Relaxed structures from a DFT study of the etch step (*O)Si(OH)3 + H2O(g) + H2O(g) → *OH + H2O(g) + Si(OH)4(g) (H2O breaking the last Si-O back bond, with a second H2O as the proton's relay; once the site has reacted with 2 H2O) on α-quartz SiO2(10-10) with 7.6 vicinal silanols per nm²

They can include metastable forms, forms that only their symmetry keeps from distorting, and reference structures, such as a clean host or a free molecule. Many lattices were held, and may come from another functional. Learned potentials proposed many of the starting structures, and made any amorphous part.

A slab (28 H, 74 O and 30 Si atoms), relaxed in r2SCAN+rVV10 with the first 50 atoms held:
132
Lattice="11.1211 0 0 0.9374 11.7659 0 0 0 27.5" pbc="T T F"
O 2.27 1.44 6
O 9.13 3.794 6
O 4.869 6.147 6
O 11.729 8.5 6
O 7.468 10.853 6
H 9.507 0.821 6.15
H 1.326 1.627 6.058
H 5.245 3.174 6.15
H 8.186 3.98 6.058
H 0.985 5.527 6.15
H 3.925 6.333 6.058
H 7.845 7.88 6.15
H 10.785 8.686 6.058
H 3.584 10.234 6.15
H 6.524 11.04 6.058
O 10.154 1.363 6.607
O 5.893 3.716 6.607
O 1.633 6.069 6.607
O 8.493 8.422 6.607
O 4.232 10.776 6.607
Si 2.844 0.477 7.166
Si 9.704 2.83 7.166
Si 5.443 5.183 7.166
Si 1.182 7.536 7.166
Si 8.042 9.889 7.166
O 4.239 1.069 7.729
O 11.099 3.422 7.729
O 6.838 5.776 7.729
O 2.577 8.129 7.729
O 9.437 10.482 7.729
O 1.736 0.404 8.335
O 8.596 2.757 8.335
O 4.335 5.111 8.335
O 11.195 7.464 8.335
O 6.935 9.817 8.335
O 6.589 1.14 8.897
O 2.328 3.493 8.897
O 9.188 5.846 8.897
O 4.928 8.199 8.897
O 11.788 10.553 8.897
Si 5.005 1.33 9.123
Si 0.744 3.684 9.123
Si 7.604 6.037 9.123
Si 3.343 8.39 9.123
Si 10.203 10.743 9.123
Si 8.002 1.723 9.425
Si 3.741 4.076 9.425
Si 10.601 6.429 9.425
Si 6.34 8.782 9.425
Si 2.079 11.135 9.425
O 3.086 9.899 9.64
O 9.012 0.484 9.653
O 4.741 2.834 9.654
O 0.482 5.189 9.655
O 7.347 7.543 9.657
O 4.492 0.273 10.226
O 0.242 2.625 10.222
O 7.013 4.983 10.195
O 2.815 7.346 10.244
O 9.596 9.686 10.188
O 0.986 0.153 10.828
O 7.783 2.501 10.814
O 3.558 4.873 10.819
O 10.365 7.208 10.816
O 6.099 9.554 10.823
Si 0.762 1.656 11.398
Si 7.422 3.971 11.379
Si 3.192 6.323 11.436
Si 10.031 8.687 11.376
Si 5.911 11.049 11.408
O 11.368 9.288 12.031
O 7.317 11.528 12.038
O 2.145 2.191 12.053
O 8.737 4.553 12.104
O 4.454 6.884 12.288
O 6.176 3.849 12.398
O 1.916 6.17 12.42
H 3.942 10.635 12.443
O 10.706 1.633 12.491
O 8.85 8.582 12.467
O 4.804 11.088 12.597
O 2.735 9.428 12.687
O 9.723 11.738 13.105
Si 1.224 9.625 13.246
O 11.077 4.609 13.261
H 3.362 8.952 13.267
Si 7.211 0.153 13.366
O 6.789 7.244 13.352
O 4.357 2.315 13.531
Si 2.755 2.498 13.534
Si 9.501 4.837 13.492
Si 10.188 0.596 13.613
Si 1.397 5.238 13.643
O 6.907 1.686 13.73
Si 5.855 2.9 13.68
Si 5.221 7.129 13.687
Si 8.311 7.679 13.695
O 1.058 11.147 13.758
O 2.427 4.034 13.928
O 9.222 6.37 13.921
O 4.606 8.508 14.33
H 5.055 11.182 14.346
O 0.867 8.661 14.525
O 2.15 1.475 14.645
O 7.803 10.981 14.646
O 9.019 3.826 14.679
O 4.978 5.966 14.778
H 1.002 7.051 14.83
H 8.07 3.825 14.93
O 10.18 1.354 15.041
H 1.249 1.639 14.96
H 9.759 2.241 15.042
O 6.192 3.72 15.037
O 1.301 6.124 14.999
H 8.271 9.483 14.996
H 6.883 11.012 15.015
H 5.753 4.611 15.052
O 8.39 8.501 15.087
H 1.347 9.007 15.302
O 5.288 10.887 15.26
H 4.339 6.113 15.564
Si 4.485 9.514 15.63
H 2.721 10.86 15.658
O 2.902 9.918 15.782
H 2.532 6.25 16.321
H 7.733 7.792 16.541
O 3.414 6.268 16.747
O 4.925 8.799 16.984
H 3.555 7.147 17.131
H 5.785 8.292 17.099
H 7.11 6.542 17.237
O 7.15 7.503 17.278

A slab (28 H, 74 O and 30 Si atoms), relaxed in r2SCAN+rVV10 with the first 50 atoms held:
132
Lattice="11.1211 0 0 0.9374 11.7659 0 0 0 27.5" pbc="T T F"
O 2.27 1.44 6
O 9.13 3.794 6
O 4.869 6.147 6
O 11.729 8.5 6
O 7.468 10.853 6
H 9.507 0.821 6.15
H 1.326 1.627 6.058
H 5.245 3.174 6.15
H 8.186 3.98 6.058
H 0.985 5.527 6.15
H 3.925 6.333 6.058
H 7.845 7.88 6.15
H 10.785 8.686 6.058
H 3.584 10.234 6.15
H 6.524 11.04 6.058
O 10.154 1.363 6.607
O 5.893 3.716 6.607
O 1.633 6.069 6.607
O 8.493 8.422 6.607
O 4.232 10.776 6.607
Si 2.844 0.477 7.166
Si 9.704 2.83 7.166
Si 5.443 5.183 7.166
Si 1.182 7.536 7.166
Si 8.042 9.889 7.166
O 4.239 1.069 7.729
O 11.099 3.422 7.729
O 6.838 5.776 7.729
O 2.577 8.129 7.729
O 9.437 10.482 7.729
O 1.736 0.404 8.335
O 8.596 2.757 8.335
O 4.335 5.111 8.335
O 11.195 7.464 8.335
O 6.935 9.817 8.335
O 6.589 1.14 8.897
O 2.328 3.493 8.897
O 9.188 5.846 8.897
O 4.928 8.199 8.897
O 11.788 10.553 8.897
Si 5.005 1.33 9.123
Si 0.744 3.684 9.123
Si 7.604 6.037 9.123
Si 3.343 8.39 9.123
Si 10.203 10.743 9.123
Si 8.002 1.723 9.425
Si 3.741 4.076 9.425
Si 10.601 6.429 9.425
Si 6.34 8.782 9.425
Si 2.079 11.135 9.425
O 9.011 0.484 9.655
O 4.744 2.835 9.655
O 0.478 5.186 9.656
O 7.348 7.543 9.653
O 3.082 9.894 9.654
O 4.459 0.265 10.201
O 0.26 2.634 10.249
O 7.035 4.988 10.209
O 2.751 7.328 10.201
O 9.599 9.68 10.178
O 0.992 0.152 10.829
O 7.8 2.518 10.815
O 3.559 4.863 10.818
O 10.4 7.218 10.819
O 6.113 9.556 10.82
Si 0.754 1.641 11.421
Si 7.509 4.001 11.391
Si 3.25 6.346 11.383
Si 10.075 8.705 11.363
Si 5.89 11.053 11.392
O 7.311 11.592 11.95
O 8.868 4.592 12.039
O 4.609 7.01 11.974
O 11.407 9.349 12.001
O 2.13 2.161 12.112
O 10.681 1.569 12.502
O 6.341 3.952 12.502
O 2.123 6.178 12.53
O 8.894 8.602 12.459
H 3.994 10.58 12.515
O 4.829 11.074 12.608
O 2.679 9.31 12.957
O 11.19 4.686 13.216
O 9.667 11.67 13.157
Si 7.148 0.17 13.319
O 6.899 7.074 13.283
Si 1.142 9.586 13.343
Si 9.616 4.885 13.439
Si 5.294 7.049 13.429
O 4.431 2.429 13.484
H 3.334 8.883 13.539
Si 10.129 0.566 13.644
Si 2.824 2.451 13.555
O 6.943 1.713 13.694
Si 5.93 2.969 13.723
Si 1.519 5.23 13.699
Si 8.358 7.654 13.65
O 9.348 6.413 13.909
O 0.979 11.105 13.862
O 2.382 3.921 14.06
O 4.713 5.793 14.243
O 4.851 8.442 14.186
O 11.757 8.576 14.537
O 7.593 10.975 14.545
O 9.124 3.869 14.62
O 2.428 1.31 14.658
H 8.196 3.895 14.928
H 8.163 9.505 14.863
H 6.673 11.036 14.89
H 1.513 1.274 14.965
H 9.749 2.272 15.006
H 1.157 7.03 14.956
O 8.36 8.539 15.024
H 10.907 8.765 14.957
O 10.089 1.353 15.051
O 1.417 6.088 15.075
H 4.501 11.265 15.144
O 6.312 3.598 15.171
H 4.772 5.803 15.235
O 5.127 10.682 15.609
H 5.81 4.27 15.657
Si 4.882 9.07 15.692
H 6.971 8.404 16.184
O 3.438 8.669 16.308
H 2.128 5.855 16.635
O 6.069 8.393 16.569
O 5.105 5.618 16.81
H 5.516 6.47 17.029
H 4.183 5.639 17.185
H 3.212 8.883 17.216
O 2.563 5.737 17.512
H 2.148 4.96 17.898

A slab (22 H, 69 O and 29 Si atoms), relaxed in r2SCAN+rVV10 with the first 50 atoms held:
120
Lattice="11.1211 0 0 0.9374 11.7659 0 0 0 27.5" pbc="T T F"
O 2.27 1.44 6
O 9.13 3.794 6
O 4.869 6.147 6
O 11.729 8.5 6
O 7.468 10.853 6
H 9.507 0.821 6.15
H 1.326 1.627 6.058
H 5.245 3.174 6.15
H 8.186 3.98 6.058
H 0.985 5.527 6.15
H 3.925 6.333 6.058
H 7.845 7.88 6.15
H 10.785 8.686 6.058
H 3.584 10.234 6.15
H 6.524 11.04 6.058
O 10.154 1.363 6.607
O 5.893 3.716 6.607
O 1.633 6.069 6.607
O 8.493 8.422 6.607
O 4.232 10.776 6.607
Si 2.844 0.477 7.166
Si 9.704 2.83 7.166
Si 5.443 5.183 7.166
Si 1.182 7.536 7.166
Si 8.042 9.889 7.166
O 4.239 1.069 7.729
O 11.099 3.422 7.729
O 6.838 5.776 7.729
O 2.577 8.129 7.729
O 9.437 10.482 7.729
O 1.736 0.404 8.335
O 8.596 2.757 8.335
O 4.335 5.111 8.335
O 11.195 7.464 8.335
O 6.935 9.817 8.335
O 6.589 1.14 8.897
O 2.328 3.493 8.897
O 9.188 5.846 8.897
O 4.928 8.199 8.897
O 11.788 10.553 8.897
Si 5.005 1.33 9.123
Si 0.744 3.684 9.123
Si 7.604 6.037 9.123
Si 3.343 8.39 9.123
Si 10.203 10.743 9.123
Si 8.002 1.723 9.425
Si 3.741 4.076 9.425
Si 10.601 6.429 9.425
Si 6.34 8.782 9.425
Si 2.079 11.135 9.425
O 9.009 0.483 9.652
O 4.744 2.833 9.65
O 0.486 5.189 9.654
O 7.343 7.543 9.656
O 3.077 9.893 9.662
O 4.418 0.274 10.189
O 11.28 2.621 10.192
O 7.071 4.984 10.225
O 9.614 9.689 10.196
O 2.828 7.351 10.259
O 0.949 0.148 10.825
O 7.822 2.501 10.821
O 3.625 4.881 10.818
O 10.406 7.22 10.813
O 6.084 9.563 10.817
Si 0.624 1.637 11.379
Si 7.581 3.994 11.391
Si 3.287 6.34 11.44
Si 10.017 8.682 11.387
Si 5.822 11.054 11.374
O 1.985 2.259 12.004
O 8.97 4.556 12.008
O 7.202 11.631 11.989
O 11.305 9.293 12.141
O 4.585 6.952 12.203
O 8.748 8.524 12.372
O 10.557 1.517 12.46
O 6.447 3.921 12.524
O 2.057 6.104 12.459
O 4.631 10.939 12.478
H 3.118 9.83 12.665
O 4.418 2.368 13.057
H 4.395 11.677 13.065
O 2.609 9.229 13.244
O 9.537 11.648 13.26
Si 7.009 0.111 13.401
Si 2.839 2.469 13.361
O 11.223 4.596 13.389
Si 9.642 4.872 13.447
O 6.912 7.003 13.521
Si 1.039 9.564 13.481
Si 5.835 2.914 13.636
Si 5.315 7.228 13.631
Si 10.019 0.566 13.665
Si 1.57 5.201 13.714
Si 8.393 7.639 13.687
O 9.438 6.421 13.828
O 6.795 1.638 13.871
O 0.896 11.125 13.89
O 2.525 3.919 13.985
H 4.248 9.102 14.095
O 5.153 8.754 14.168
O 2.578 1.199 14.353
H 6.502 10.39 14.364
O 7.363 10.821 14.505
O 9.015 3.906 14.608
H 1.695 0.99 14.681
O 4.737 6.15 14.723
O 11.689 8.577 14.692
H 8.106 4.043 14.914
O 9.998 1.392 15.04
H 9.636 2.3 15.011
O 5.799 3.691 15.046
H 5.388 4.583 15.041
H 3.815 6.238 15.023
H 1.301 6.987 15.027
O 8.676 8.527 15.013
H 10.755 8.603 14.969
H 8.267 9.418 15.016
O 1.709 6.097 15.055

A slab (22 H, 69 O and 29 Si atoms), relaxed in r2SCAN+rVV10 with the first 50 atoms held:
120
Lattice="11.1211 0 0 0.9374 11.7659 0 0 0 27.5" pbc="T T F"
O 2.27 1.44 6
O 9.13 3.794 6
O 4.869 6.147 6
O 11.729 8.5 6
O 7.468 10.853 6
H 9.507 0.821 6.15
H 1.326 1.627 6.058
H 5.245 3.174 6.15
H 8.186 3.98 6.058
H 0.985 5.527 6.15
H 3.925 6.333 6.058
H 7.845 7.88 6.15
H 10.785 8.686 6.058
H 3.584 10.234 6.15
H 6.524 11.04 6.058
O 10.154 1.363 6.607
O 5.893 3.716 6.607
O 1.633 6.069 6.607
O 8.493 8.422 6.607
O 4.232 10.776 6.607
Si 2.844 0.477 7.166
Si 9.704 2.83 7.166
Si 5.443 5.183 7.166
Si 1.182 7.536 7.166
Si 8.042 9.889 7.166
O 4.239 1.069 7.729
O 11.099 3.422 7.729
O 6.838 5.776 7.729
O 2.577 8.129 7.729
O 9.437 10.482 7.729
O 1.736 0.404 8.335
O 8.596 2.757 8.335
O 4.335 5.111 8.335
O 11.195 7.464 8.335
O 6.935 9.817 8.335
O 6.589 1.14 8.897
O 2.328 3.493 8.897
O 9.188 5.846 8.897
O 4.928 8.199 8.897
O 11.788 10.553 8.897
Si 5.005 1.33 9.123
Si 0.744 3.684 9.123
Si 7.604 6.037 9.123
Si 3.343 8.39 9.123
Si 10.203 10.743 9.123
Si 8.002 1.723 9.425
Si 3.741 4.076 9.425
Si 10.601 6.429 9.425
Si 6.34 8.782 9.425
Si 2.079 11.135 9.425
O 9.012 0.485 9.65
O 4.74 2.831 9.658
O 0.482 5.188 9.651
O 7.345 7.544 9.652
O 3.081 9.896 9.656
O 4.432 0.271 10.188
O 0.221 2.637 10.24
O 7.047 4.986 10.219
O 2.809 7.354 10.24
O 9.608 9.69 10.193
O 0.961 0.142 10.829
O 7.809 2.501 10.816
O 3.586 4.884 10.815
O 10.39 7.216 10.812
O 6.1 9.553 10.826
Si 0.617 1.616 11.422
Si 7.481 3.973 11.398
Si 3.229 6.343 11.431
Si 10.003 8.677 11.385
Si 5.797 11.036 11.376
O 8.823 4.545 12.099
O 11.292 9.284 12.137
O 7.142 11.6 12.072
O 1.974 2.096 12.173
O 4.514 6.948 12.222
H 3.025 0.015 12.312
O 10.478 1.492 12.416
O 6.252 3.833 12.429
O 1.944 6.167 12.391
O 8.732 8.523 12.367
O 4.511 10.987 12.388
H 3.083 9.763 12.71
O 2.562 9.185 13.3
O 9.494 11.662 13.341
O 4.31 2.287 13.351
O 11.151 4.607 13.373
Si 6.965 0.131 13.468
Si 9.566 4.872 13.495
O 6.867 7.018 13.488
Si 0.995 9.561 13.497
Si 2.725 2.503 13.566
Si 5.277 7.274 13.62
Si 10.001 0.57 13.669
Si 5.768 2.917 13.681
Si 1.48 5.28 13.666
Si 8.348 7.651 13.682
O 6.779 1.675 13.892
O 2.514 4.065 13.89
O 9.384 6.429 13.858
O 11.992 11.126 13.867
O 5.169 8.832 14.084
H 4.263 9.178 14.125
H 6.451 10.465 14.468
O 7.323 10.871 14.601
O 8.989 3.916 14.687
O 11.589 8.609 14.712
O 2.247 1.524 14.756
O 4.716 6.248 14.769
O 10.078 1.434 15.026
H 9.665 2.323 15.019
O 5.898 3.799 15.028
H 8.059 3.997 14.96
H 5.457 4.675 15.036
O 1.605 6.17 15.008
H 3.777 6.284 15.016
H 1.177 7.054 15.006
O 8.609 8.55 15.004
H 10.65 8.653 14.971
H 8.197 9.441 15.013
H 1.327 1.521 15.052

A slab (22 H, 69 O and 29 Si atoms), relaxed in r2SCAN+rVV10 with the first 50 atoms held:
120
Lattice="11.1211 0 0 0.9374 11.7659 0 0 0 27.5" pbc="T T F"
O 2.27 1.44 6
O 9.13 3.794 6
O 4.869 6.147 6
O 11.729 8.5 6
O 7.468 10.853 6
H 1.326 1.627 6.058
H 8.186 3.98 6.058
H 3.925 6.333 6.058
H 10.785 8.686 6.058
H 6.524 11.04 6.058
H 9.506 0.821 6.15
H 5.246 3.174 6.15
H 0.985 5.527 6.15
H 7.845 7.88 6.15
H 3.584 10.234 6.15
O 10.154 1.363 6.607
O 5.894 3.716 6.607
O 1.632 6.069 6.607
O 8.493 8.422 6.607
O 4.232 10.776 6.607
Si 2.844 0.477 7.166
Si 9.704 2.83 7.166
Si 5.443 5.183 7.166
Si 1.182 7.536 7.166
Si 8.042 9.89 7.166
O 4.239 1.069 7.729
O 11.099 3.422 7.729
O 6.838 5.776 7.729
O 2.577 8.129 7.729
O 9.437 10.482 7.729
O 1.736 0.404 8.334
O 8.596 2.757 8.334
O 4.335 5.11 8.334
O 11.196 7.464 8.334
O 6.935 9.817 8.334
O 6.589 1.14 8.897
O 2.328 3.493 8.897
O 9.188 5.846 8.897
O 4.928 8.199 8.897
O 11.788 10.552 8.897
Si 5.005 1.33 9.123
Si 0.744 3.684 9.123
Si 7.604 6.037 9.123
Si 3.343 8.39 9.123
Si 10.203 10.743 9.123
Si 8.002 1.723 9.425
Si 3.741 4.076 9.425
Si 10.601 6.429 9.425
Si 6.34 8.782 9.425
Si 2.079 11.135 9.425
O 9.01 0.484 9.653
O 4.741 2.832 9.655
O 0.481 5.187 9.655
O 7.342 7.542 9.654
O 3.088 9.898 9.656
O 4.445 0.276 10.215
O 11.327 2.623 10.221
O 7.051 4.985 10.212
O 2.796 7.346 10.227
O 9.587 9.687 10.179
O 0.987 0.146 10.83
O 7.802 2.503 10.819
O 3.582 4.88 10.813
O 10.384 7.221 10.811
O 6.139 9.57 10.819
Si 0.65 1.627 11.41
Si 7.486 3.981 11.395
Si 3.199 6.334 11.42
Si 9.967 8.678 11.378
Si 5.875 11.057 11.39
O 1.988 2.197 12.116
O 8.825 4.546 12.107
O 7.223 11.633 12.061
O 4.478 6.929 12.224
O 11.221 9.32 12.151
O 8.685 8.511 12.346
H 3.834 10.752 12.333
O 10.539 1.49 12.438
O 6.247 3.889 12.418
O 1.915 6.134 12.374
O 4.754 10.949 12.574
O 2.455 9.148 13.156
O 4.324 2.327 13.348
O 9.532 11.706 13.344
O 11.12 4.651 13.428
Si 7.02 0.219 13.458
Si 2.729 2.506 13.529
Si 9.533 4.889 13.52
O 6.788 7.082 13.489
Si 0.937 9.547 13.508
Si 5.193 7.269 13.638
H 4.993 9.539 13.566
Si 10.05 0.583 13.693
Si 5.767 2.978 13.669
Si 1.473 5.28 13.678
Si 8.284 7.674 13.676
H 3.146 9.037 13.835
O 6.806 1.756 13.868
O 2.49 4.056 13.925
O 9.293 6.438 13.887
O 11.986 11.106 13.928
O 4.859 8.774 14.168
O 7.379 10.999 14.637
O 2.252 1.491 14.69
O 8.962 3.921 14.705
O 11.502 8.602 14.722
O 4.669 6.249 14.801
H 1.346 1.528 15.025
O 10.115 1.462 15.043
H 9.693 2.346 15.025
O 5.902 3.844 15.027
H 8.032 3.996 14.977
O 1.638 6.208 14.996
H 1.158 7.065 15.003
O 8.529 8.593 14.987
H 10.573 8.684 15.004
H 8.097 9.473 14.996
H 6.487 11.16 14.964
H 5.438 4.709 15.056
H 3.728 6.276 15.05

A slab (22 H, 69 O and 29 Si atoms), relaxed in r2SCAN+rVV10 with the first 50 atoms held:
120
Lattice="11.1211 0 0 0.9374 11.7659 0 0 0 27.5" pbc="T T F"
O 2.27 1.44 6
O 9.13 3.794 6
O 4.869 6.147 6
O 11.729 8.5 6
O 7.468 10.853 6
H 9.507 0.821 6.15
H 1.326 1.627 6.058
H 5.245 3.174 6.15
H 8.186 3.98 6.058
H 0.985 5.527 6.15
H 3.925 6.333 6.058
H 7.845 7.88 6.15
H 10.785 8.686 6.058
H 3.584 10.234 6.15
H 6.524 11.04 6.058
O 10.154 1.363 6.607
O 5.893 3.716 6.607
O 1.633 6.069 6.607
O 8.493 8.422 6.607
O 4.232 10.776 6.607
Si 2.844 0.477 7.166
Si 9.704 2.83 7.166
Si 5.443 5.183 7.166
Si 1.182 7.536 7.166
Si 8.042 9.889 7.166
O 4.239 1.069 7.729
O 11.099 3.422 7.729
O 6.838 5.776 7.729
O 2.577 8.129 7.729
O 9.437 10.482 7.729
O 1.736 0.404 8.335
O 8.596 2.757 8.335
O 4.335 5.111 8.335
O 11.195 7.464 8.335
O 6.935 9.817 8.335
O 6.589 1.14 8.897
O 2.328 3.493 8.897
O 9.188 5.846 8.897
O 4.928 8.199 8.897
O 11.788 10.553 8.897
Si 5.005 1.33 9.123
Si 0.744 3.684 9.123
Si 7.604 6.037 9.123
Si 3.343 8.39 9.123
Si 10.203 10.743 9.123
Si 8.002 1.723 9.425
Si 3.741 4.076 9.425
Si 10.601 6.429 9.425
Si 6.34 8.782 9.425
Si 2.079 11.135 9.425
O 9.01 0.484 9.653
O 4.742 2.833 9.658
O 0.484 5.189 9.652
O 7.343 7.542 9.654
O 3.084 9.895 9.652
O 4.434 0.263 10.191
O 0.21 2.632 10.23
O 7.058 4.994 10.225
O 2.798 7.347 10.232
O 9.605 9.687 10.193
O 0.96 0.143 10.825
O 7.816 2.516 10.816
O 3.581 4.882 10.816
O 10.393 7.216 10.815
O 6.115 9.56 10.819
Si 0.652 1.622 11.41
Si 7.5 3.988 11.403
Si 3.178 6.329 11.42
Si 10.003 8.678 11.384
Si 5.912 11.067 11.369
O 7.335 11.656 11.882
O 2.001 2.171 12.112
O 8.834 4.556 12.128
O 11.285 9.303 12.132
O 4.437 6.93 12.265
O 10.536 1.499 12.441
O 6.262 3.897 12.434
O 1.891 6.131 12.371
O 8.737 8.511 12.376
H 4.058 10.609 12.589
O 4.914 11.065 12.644
O 2.593 9.275 13.045
Si 7.051 0.167 13.336
O 4.358 2.314 13.357
Si 1.061 9.578 13.439
O 9.567 11.637 13.357
Si 2.759 2.475 13.516
O 11.124 4.652 13.475
Si 9.533 4.884 13.55
O 6.797 7.051 13.453
Si 10.065 0.57 13.685
Si 5.822 2.92 13.654
Si 1.491 5.256 13.678
Si 5.208 7.126 13.659
Si 8.288 7.668 13.685
H 3.28 9.06 13.709
O 6.876 1.706 13.76
O 2.511 4.032 13.89
O 9.292 6.434 13.933
O 0.915 11.116 13.901
H 6.298 10.827 14.207
O 4.8 8.603 14.282
O 7.244 10.938 14.409
O 2.272 1.483 14.694
O 8.966 3.901 14.721
O 11.72 8.596 14.674
O 4.749 6.028 14.782
H 8.026 9.49 14.918
O 10.126 1.439 15.041
H 1.357 1.515 15
H 9.705 2.323 15.026
H 8.02 3.923 14.961
H 3.801 6.014 15.016
O 1.732 6.168 14.999
H 1.313 7.057 14.99
O 8.42 8.594 15.004
H 10.82 8.696 15.018
O 6.028 3.716 15.052
H 5.56 4.575 15.112
H 4.98 8.702 15.223

A slab (28 H, 74 O and 30 Si atoms), relaxed in r2SCAN+rVV10 with the first 50 atoms held:
132
Lattice="11.1211 0 0 0.9374 11.7659 0 0 0 27.5" pbc="T T F"
O 2.27 1.44 6
O 9.13 3.794 6
O 4.869 6.147 6
O 11.729 8.5 6
O 7.468 10.853 6
H 9.507 0.821 6.15
H 1.326 1.627 6.058
H 5.245 3.174 6.15
H 8.186 3.98 6.058
H 0.985 5.527 6.15
H 3.925 6.333 6.058
H 7.845 7.88 6.15
H 10.785 8.686 6.058
H 3.584 10.234 6.15
H 6.524 11.04 6.058
O 10.154 1.363 6.607
O 5.893 3.716 6.607
O 1.633 6.069 6.607
O 8.493 8.422 6.607
O 4.232 10.776 6.607
Si 2.844 0.477 7.166
Si 9.704 2.83 7.166
Si 5.443 5.183 7.166
Si 1.182 7.536 7.166
Si 8.042 9.889 7.166
O 4.239 1.069 7.729
O 11.099 3.422 7.729
O 6.838 5.776 7.729
O 2.577 8.129 7.729
O 9.437 10.482 7.729
O 1.736 0.404 8.335
O 8.596 2.757 8.335
O 4.335 5.111 8.335
O 11.195 7.464 8.335
O 6.935 9.817 8.335
O 6.589 1.14 8.897
O 2.328 3.493 8.897
O 9.188 5.846 8.897
O 4.928 8.199 8.897
O 11.788 10.553 8.897
Si 5.005 1.33 9.123
Si 0.744 3.684 9.123
Si 7.604 6.037 9.123
Si 3.343 8.39 9.123
Si 10.203 10.743 9.123
Si 8.002 1.723 9.425
Si 3.741 4.076 9.425
Si 10.601 6.429 9.425
Si 6.34 8.782 9.425
Si 2.079 11.135 9.425
O 3.083 9.896 9.644
O 9.01 0.485 9.65
O 4.741 2.834 9.66
O 0.483 5.189 9.654
O 7.35 7.544 9.653
O 4.482 0.263 10.203
O 0.233 2.635 10.233
O 6.995 4.982 10.182
O 2.779 7.336 10.22
O 9.668 9.701 10.24
O 0.963 0.148 10.824
O 7.788 2.513 10.812
O 3.54 4.86 10.822
O 10.386 7.208 10.82
O 6.114 9.558 10.822
Si 0.66 1.627 11.413
Si 7.423 3.984 11.368
Si 3.196 6.327 11.408
Si 10.062 8.675 11.421
Si 5.936 11.064 11.396
O 7.376 11.58 11.943
O 8.728 4.603 12.078
O 1.999 2.139 12.173
O 4.498 6.925 12.159
O 11.377 9.19 12.195
O 10.523 1.541 12.414
O 6.19 3.87 12.404
O 1.974 6.176 12.458
O 8.827 8.571 12.454
H 4.02 10.723 12.506
O 4.896 11.146 12.621
O 2.796 9.518 12.735
O 11.082 4.586 13.158
H 3.469 9.025 13.247
O 6.852 7.029 13.258
Si 1.291 9.63 13.333
O 9.634 11.653 13.346
Si 7.107 0.141 13.377
O 4.326 2.358 13.476
Si 9.522 4.863 13.451
Si 2.725 2.483 13.577
Si 1.372 5.224 13.622
Si 5.275 7.098 13.559
Si 10.131 0.57 13.651
O 6.862 1.689 13.745
Si 5.827 2.913 13.658
Si 8.301 7.636 13.666
O 1.051 11.165 13.77
O 9.311 6.4 13.912
O 2.372 4.011 13.985
O 4.825 8.537 14.191
O 9.048 3.843 14.636
O 4.886 5.942 14.623
O 7.45 10.96 14.558
O 1.12 8.69 14.659
O 2.289 1.46 14.777
H 6.515 11.058 14.848
H 8.125 3.873 14.945
H 0.98 7.048 14.851
H 8.054 9.461 14.907
H 1.347 1.414 15.011
O 10.265 1.409 15.029
H 9.842 2.293 15.024
O 6.092 3.73 15.044
H 5.706 4.65 14.976
O 1.17 6.086 14.98
O 8.206 8.491 15.037
H 4.272 11.381 15.131
H 4.23 6.068 15.389
H 1.781 8.864 15.367
O 4.914 10.801 15.57
Si 4.761 9.189 15.713
H 2.409 5.97 16.145
H 6.812 8.442 16.231
O 3.305 8.824 16.36
H 4.782 3.36 16.492
O 3.272 6.068 16.611
O 5.93 8.581 16.626
H 3.371 2.798 16.72
H 3.282 7.93 16.76
O 3.984 3.473 17.035
H 3.481 5.17 16.965
